At the GGA-PBEsol level, Sb_6 adsorbed on pristine rutile TiO2(110) (lowest-lying isomer found, unreacted with the support) (remark: the same calculation in r2SCAN+rVV10 missed its lab check; depends on the slab's thickness) shows an Eb = [n E_adatom/slab − E_cluster/slab − (n − 1) E_slab]/n of 1.11 eV, a ΔE for detaching one adatom to infinite separation on the surface of 0.95 eV, an average binding energy per atom of the supported cluster, free-atom reference (positive = bound) of 2.72 eV, an energy to split into supported clusters of 4 and 2 atoms of 1.21 eV and an energy to split into supported clusters of 3 and 3 atoms of 0.59 eV.
At the level of a mean-field microkinetic model on r2SCAN+rVV10//rev-vdW-DF2 (worse than guessing on published processes), an AB-type thermal ALD process for W on W(110) (A = W((CH3)3CN)2(N(CH3)2)2, B = (CH3)3CNH2) (doses: 10 Pa for 2 s then 100 Pa for 10 s, with 5 s purges) (remark: this model missed its lab check; the model has no sink for the precursor's carbon, so any that stays limits growth; no growth of W, with solid C favoured; that may be false, as this functional puts deposition too far uphill) shows a net growth per cycle (GPC) of W at 100 °C of 0.00 atoms/nm².
According to r²SCAN, the 13 O atoms (those within 4 Å of the defect) at an O vacancy holding one H (charge -1; as H on metal; the missing O was bonded to 1 Ga and 3 Zn; nearest metals Zn at 1.7 Å, Ga at 2.1 Å, Zn at 2.5 Å, Zn at 2.8 Å and In at 2.8 Å) in non-crystalline In–Ga–Zn oxide with [In]:[Ga]:[Zn] = 2:1:2 (remark: not checked against measurements; a learned potential made the glass; it may ionize in a larger cell; metals trap two of the electrons, and in HSE06 such forms are almost never as stable as charge +1; without the cell's charged background, about 0.2 eV higher per unit of positive charge) has an initial-state ⟨EB(defect) − EB(no defect)⟩ for the O 1s level of the same atoms of -0.01 eV.
At the ωB97M-V//ωB97X-D3(BJ) level, the gas-phase abstraction Pt(CH3)2(CO)2 + O → Pt(CH2)(CH3)(CO)2 + OH (remark: this method missed its lab check on activation energies) shows a ΔH‡ (298 K, triplet path, vs. separated reactants) of 5.0 kJ/mol.
According to r2SCAN on r2SCAN+rVV10 geometries, a C atom (in a molecule with no bond to the surface; bonded to 3 H and C) of intact adsorbed Si(nPr)(OMe)3 on α-cristobalite SiO2(101) slab with single (Q3) silanols at a coverage of 4.9 nm⁻² (adsorbed at an areal density of 0.61/nm²) has a Bader charge on C in the ground state of 0.01 e, a C Bader charge (core-hole state, incl. hole charge) of -1.10 e and a Bader electron gain ΔN of the adsorbate in response to core ionization (overestimates the transferred charge) of 0.04.
At the r2SCAN on HSE06 geometries level, C at the O position adjacent to Ta at the Hf position in HfO2 in Pca2_1, No. 29 (charge 0, spin 1/2, on the O site with 3 Hf at a mean 2.10 Å, about C1 symmetry, nucleus: Ta with 1 C at 1.96 Å and 6 O at 2.04 to 2.25 Å, part of the defect, 1.96 Å from the atom with the most spin) (remark: this charge is never the stable one; the electron may be partly the host's own) shows a net spin within the atom's Voronoi cell of 0.071 electrons.
At the harmonic transition-state theory on RPBE//rev-vdW-DF2 level, the reaction Ru(EtCp)(dmpd)* + O* → Ru(cyclo[C(CH2CH2)CHCHCHCH])(dmpd)* + OH* on Ru(10-11) (dmpd: 2,4-dimethylpentadienyl) (remark: an adsorbate's ring lies on the surface, and has nearly left its metal) shows a log10 of the site-normalized backward rate constant in s⁻¹ at unit coverages, 300 °C of -13.2.
At the DD-PBE0 on HSE06 geometries level, Cr at the B position in c-BN (charge +1, spin 1, about Td symmetry, nucleus: N with 3 B at 1.56 Å and 1 Cr at 1.77 Å, 1.77 Å from the atom with the most spin, mean of 4 alike) shows a ¹⁴N Fermi contact hyperfine constant of -4.21 MHz, a dipolar hyperfine coupling T of ¹⁴N (A∥ = A_iso + 2T) of -1.08 MHz, an e²Qq/h (¹⁴N) of -0.53 MHz and a net spin within the atom's Voronoi cell of -0.016 electrons.
According to r²SCAN, In on Ga's site next to a vacancy of Ga in wurtzite GaN in P63mc (net spin 2 μB at charge -1 and 1 μB at charge -2, in a metastable form at charge -2) (remark: such values missed their lab check) has a relaxation energy in charge state -1, from the equilibrium geometry of charge state -2 of 0.37 eV, a Huang–Rhys factor in charge state -1, starting from the geometry of charge state -2 of 8.3, a 1D effective phonon energy ħΩ, charge -1, -1/-2 CCD of 33 meV, a relaxation energy in charge state -2, from the equilibrium geometry of charge state -1 of 0.37 eV, a Huang–Rhys factor in charge state -2, starting from the geometry of charge state -1 of 7.5 and a 1D effective phonon energy ħΩ, charge -2, -1/-2 CCD of 38 meV.
At the level of a mean-field microkinetic model on optB88-vdW//rev-vdW-DF2 (worse than guessing on published processes), thermal MoSi2 ALD (MoCl4 → SiH3Cl) on the Si-terminated (10-11) face of hexagonal-phase MoSi2 (doses: 10 Pa for 2 s then 100 Pa for 10 s, with 5 s purges) (remark: this model missed its lab check; some by-products' volatility is assumed; saturation is unsure, as dense layers rebuild the surface; self-limited growth; the amount may depend on the film's assumed reach) shows a net growth per cycle (GPC) of Mo at 300 °C of 12 atoms/nm², a net growth per cycle (GPC) of Si at 300 °C of 24 atoms/nm², a net growth per cycle (GPC) of Mo at 400 °C of 15 atoms/nm² and a net growth per cycle (GPC) of Si at 400 °C of 30 atoms/nm².
At the DD-PBE0 on HSE06 geometries level, Os at the Al position in AlN (charge +2, spin 1/2, about Cs symmetry, nucleus: N with 3 Al at 1.95 to 1.96 Å and 1 Os at 2.01 Å, 2.01 Å from the atom with the most spin) shows a ¹⁴N Fermi contact hyperfine constant of -0.35 MHz, a dipolar hyperfine coupling T of ¹⁴N (A∥ = A_iso + 2T) of 3.64 MHz, an e²Qq/h (¹⁴N) of 2.60 MHz and a net spin within the atom's Voronoi cell of 0.054 electrons.
According to HSE06 on r2SCAN geometries, an O atom (bonded to 1 In and 3 Zn; 4.00 Å from the defect) at an O vacancy holding two H (charge 0; as two H on metals; the missing O was bonded to 1 In and 3 Zn; nearest metals Zn at 1.9 Å, Zn at 2.0 Å, In at 2.1 Å, Zn at 2.7 Å and Zn at 2.9 Å) in amorphous In-Zn-O with In:Zn = 1:2 (remark: such values missed their lab check; a learned potential made the glass) has a ¹⁷O quadrupole coupling constant (C_Q) of -4.49 MHz.
According to rev-vdW-DF2, Ir in place of one Mo atom in the top plane of the Mo(100) surface has an Ir height above the topmost atoms of the clean surface of -0.12 Å, an Ir off-centering distance of 0.25 Å, a nearest Ir–Mo separation of 2.63 Å, a Bader net atomic charge Q(Ir) of -1.03 e and a largest host-lattice atomic displacement u_max of 0.30 Å.
At the ωB97X-D3(BJ) level, the product complex of the gas-phase protolysis Ir(EtCp)(CO)2 + HI → IrI(CO)2 + EtCpH (singlet; EtCpH: 1-ethylcyclopentadiene) shows an Ir-C bond length (bond that breaks during the reaction) of 2.15 Å, a Mayer bond order for the iridium–carbon bond that undergoes cleavage in the reaction of 2.19, a H-I bond length (bond that breaks during the reaction) of 2.99 Å, a Mayer bond order for the hydrogen–iodine bond that undergoes cleavage in the reaction of 0.00, an iridium–iodine distance for the bond that the reaction forms of 2.68 Å and a Mayer bond order (MBO) of the Ir–I bond created during the reaction of 0.72.
At the G0W0@ωB97X-D3(BJ)//ωB97X-D3(BJ) level, gaseous ZnH(OiPr) (name: hydrido(isopropoxo)zinc) (remark: not checked against measurements) shows an ionisation energy of occupied level 8, counted from the highest, degenerate levels grouped of 15.1 eV, an ionisation energy of occupied level 9, counted from the highest, degenerate levels grouped of 15.9 eV, an ionisation energy of occupied level 10, counted from the highest, degenerate levels grouped of 17.4 eV, an ionisation energy of occupied level 11, counted from the highest, degenerate levels grouped of 17.5 eV, an ionisation energy of occupied level 12, counted from the highest, degenerate levels grouped of 19.4 eV and an ionisation energy of occupied level 13, counted from the highest, degenerate levels grouped of 22.5 eV.
At the r2SCAN on r2SCAN+rVV10 geometries level, an unsupported 6-cation-layer HfO2 (101) slab cleaved from the tetragonal P42/nmc phase (indexed on a 3.6 × 3.6 × 5.2 Å cell, with 2 H2O taken up on each face, doped with 2 Gd for Hf and 1 O vacancy per 45 Å² cell, dopants in the second cation layer at the face with the lower vacuum level before doping) (remark: the same calculation in r2SCAN+rVV10 missed its lab check; the doped film is only metastable with the dopants in the middle) shows a segregation energy relative to the film center (negative if favorable) of 0.016 eV per Gd.
According to HSE06 on r2SCAN geometries, an O atom (bonded to 1 In, 1 Ga and 2 Zn at 1.86 to 2.32 Å) in non-crystalline In–Ga–Zn oxide with [In]:[Ga]:[Zn] = 1:1:2 (quenched, defect-free, sample ID 8) (remark: such values missed their lab check; a learned potential made the glass) has a ¹⁷O quadrupole coupling constant (C_Q) of 3.88 MHz.
At the r²SCAN level, Al interstitial at the C-core 90° basal Shockley partial dislocation in SiC in P6_3mc, No. 186 (4H polytype, Burgers vector 1/3⟨1-100⟩, line along ⟨11-20⟩, glide plane (0001), core structure: glide set, with the double-period reconstruction, one defect per 12.3 Å of line) shows a shortest bond length of Al at the dislocation core in the +1 charge state of 1.84 Å, a net atomic charge of Al at the dislocation core from Löwdin population analysis, charge state +1 of 0.91 e, a core-centre distance of the minimum-energy site, charge +1 of 1.8 Å and an excess Voronoi volume, in the undecorated dislocation core, of the lowest-energy site for defect charge +1 of 1.5 %.
At the r2SCAN+rVV10 level, initially bare Rh(100), after adsorbing 10.5 I per nm² (1.15 nm² cell) (remark: a rebuilt layer, which a real surface needn't reach; its electronic state is in doubt; r2SCAN+rVV10's magnetism here may be an artefact) shows a total number of ruptured back bonds in the cell of 8.
At the ωB97M-V/SMD//B3LYP-D4 level, the first transition structure for scission of the Ti-O bond of Ti(OH)3-OTi(OH)3, a molecular model of TiO2, by the F⁻ ion in water (4 further explicit waters, etchant at 1 mol/L, a path on which the metal first binds the new group; at this point: Ti-F forms) shows a Wiberg index of the scissile Ti–O bond to the leaving group of 1.07, a net atomic charge of the titanium centre from intrinsic atomic orbitals of 1.48 e, a partial charge on the leaving oxygen from intrinsic atomic orbital analysis of -0.76 e and a Wiberg bond index of the forming Ti–F bond of 0.08.
According to DD-PBE0, a-In-Al-O (In:Al = 2:1) containing an H_i defect (averaged over sites) (remark: a learned potential made the glass; not checked against measurements; in r2SCAN it would probably ionise first at some sites) has a minimum single-hop migration barrier of H among metal sites, q = -1 of 0.85 eV.
According to TASK, a silicon vacancy (V_Si) in the vicinity of the Si(001)-Al2O3 interface (on the Si side, 8.6 Å from interface 1 (Al2O3 on the top (001) face of Si), site with 4 Si nearest neighbors) (remark: one site in one model; the defect moves or rebonds away from this site; the same calculation in HSE06 missed its lab check) has an ε(-1/-2) − E_VBM, Si of 0.92 eV.
At the HSE level, Ta on Al's site in alpha-Al2O3 in R-3c (charge -1, spin 3/2, about C3 symmetry, nucleus: Ta with 6 O at 2.11 to 2.16 Å, part of the defect and with the most spin) (remark: transition-metal guests' couplings missed their lab check; much of the isotropic part may be the PAW potential's error; the PAW potential made test molecules' isotropic parts too large; the orbital term is left out, and may be large; the isotropic part lacks core polarization; in a test radical the isotropic part was over 25% off the all-electron value) shows an isotropic hyperfine coupling constant of ¹⁸¹Ta of -443 MHz.
According to HISS, a substitutional C dopant adjacent to Cl in an interstitial position in Si (total magnetization (μB): 0 for q = +1, 1 for q = 0) (remark: this method missed its lab check) has a (+1/0) donor level above the valence band of 1.21 eV and a (+1/0) donor level below the conduction band of 0.22 eV.
At the LDA level, wurtzite Al0.67Sc0.33N with Y on 16.7% of the cation sites ((0001) film at -2% biaxial strain, one quasi-random Al24Sc16Y8N48 cell, uniform polarization reversal through the layered hexagonal structure) (remark: not checked against measurements) shows a polarization reversal barrier of 211.8 meV per formula unit and an end-point energy difference of the switching path (final minus initial) at fixed dopant arrangement of -0.4 meV per formula unit.
According to HSE06 on r2SCAN geometries, an O atom (bonded to 1 In and 2 Ga; 2.60 Å from the defect) at an O vacancy with one H 2.8 Å away (charge -1; as H on metal; the missing O was bonded to 3 In and 1 Ga; the metals nearest to the vacant site are Ga at 1.4 Å, In at 2.0 Å, In at 2.5 Å, In at 3.6 Å and Ga at 3.9 Å) in non-crystalline In–Ga–Zn oxide with [In]:[Ga]:[Zn] = 3:1:1 (remark: such values missed their lab check; a learned potential made the glass; metals trap two of the electrons, and in HSE06 such forms are almost never as stable as charge +1) has a ¹⁷O quadrupole coupling constant (C_Q) of 6.41 MHz.
According to LAK on r2SCAN geometries, an In atom (neighbours O at 2.10, 2.12, 2.14, 2.22, 2.24 and 2.32 Å; nearest metal In at 3.07 Å; 2.73 Å from the defect) at interstitial H (charge +1; as a hydroxyl; nearest metals Zn at 2.4 Å, Ga at 2.4 Å, In at 2.6 Å, In at 2.6 Å and In at 2.7 Å) in non-crystalline In–Ga–Zn oxide with [In]:[Ga]:[Zn] = 1:2:1 (remark: such values missed their lab check, which had only other elements; a learned potential made the glass; the sign means little, as η is near 1) has a nuclear quadrupole interaction constant C_Q(¹¹⁵In) of 196 MHz and an electric field gradient asymmetry parameter of 0.97.
According to HSE, an O atom (bonded to 1 H at 1.00 Å and 3 Hf at 2.15 to 2.29 Å; bonded to the added H; 3.5 Å into the amorphous HfO2 from the interface) at an O vacancy with added H (charge +3; 2.7 Å into the amorphous HfO2 from the interface) in a stack of all-amorphous HfO2-on-InGaZnO4 stack (remark: one small model of the interface; includes a wider rearrangement of the stack; atoms move off their sites; the passivant doesn't stay bonded at the defect) has a ground-state intrinsic atomic orbital (IAO) charge on the oxygen atom of -0.74 e.
At the r²SCAN level, an O atom (bonded to 4 In; 2.69 Å from the defect) at an O vacancy (charge +2; the missing O was bonded to 4 In; nearest metals In at 2.4 Å, In at 2.4 Å, In at 2.5 Å, In at 2.6 Å and Zn at 3.7 Å) in amorphous In-Zn oxide (In:Zn = 5:1) (remark: not checked against measurements; a learned potential made the glass; without the cell's charged background, about 0.2 eV higher per unit of positive charge; with the core hole its sign may differ) shows an O 1s XPS binding energy shift (initial-state approximation) referenced to the mean of all O sites in the defect-free film of 0.52 eV and an O 1s binding energy shift without final-state effects, relative to the same atom in the absence of the defect of 0.34 eV.
According to HSE06 ΔSCF, a Si atom (bonded to 1 O at 1.69 Å, 1 S at 2.04 Å, 1 Si at 2.31 Å and 1 Ge at 2.32 Å; bonded to the added S; 0.7 Å into the Si0.75Ge0.25 from the Si0.75Ge0.25/SiO2 interface at the channel's upper face) at a Si dangling bond (backed by one Ge, one O and one Si) with added S (charge -1; 0.2 Å into the Si0.75Ge0.25 from the Si0.75Ge0.25/SiO2 interface at the channel's upper face) in a stack of HfO2/SiO2 on Si0.75Ge0.25(001) strained to Si (remark: atoms' shifts narrowly missed their lab check; one small model of the interface; the alloy is an ordered stand-in; the frozen core made Si's shifts 12% too large in test molecules) has a Si 2p CLS vs. the same atom with the defect absent of -0.67 eV.
At the HSE level, Sc at the Hf position adjacent to H in an interstitial position in ordered Hf0.5Zr0.5O2 in Pc, No. 7 (polar orthorhombic phase, Hf and Zr in alternate (001) planes, charge +1, spin 1/2, about C1 symmetry, nucleus: O with 2 Zr at 2.04 to 2.14 Å and 1 Hf at 2.15 Å, 2.77 Å from the atom with the most spin) shows a ¹⁷O HFC principal value Aii (lowest in magnitude) of -0.53 MHz, an intermediate-magnitude principal value of the ¹⁷O hyperfine tensor of -0.63 MHz, a principal component of A(¹⁷O) with the largest absolute value of -13.3 MHz and a core contribution to the ¹⁷O Fermi contact term of 3.35 MHz.
According to HSE06 on r2SCAN geometries, a Ga atom (bonded to 4 O; 3.59 Å from the defect) at an O vacancy holding one H (charge +1; as H on metal; the missing O was bonded to 2 In, 1 Ga and 1 Zn; nearest metals Ga at 2.1 Å, In at 2.2 Å, Zn at 2.3 Å, In at 2.9 Å and Ga at 3.5 Å) in non-crystalline In–Ga–Zn oxide with [In]:[Ga]:[Zn] = 2:3:1 (remark: such values missed their lab check; a learned potential made the glass) has a ⁷¹Ga quadrupole coupling constant (C_Q) of -16.2 MHz.